Simulation summary

Within HSE06 hybrid DFT, orthorhombic KNaZnSn (space group Pmmn, No. 59) is found to have a calculated band gap of 0.34 eV. cubic Mn3Pt5 (space group Im-3m, No. 229) was studied in r2SCAN meta-GGA, where its magnetic moment equals 0.00 μB/atom.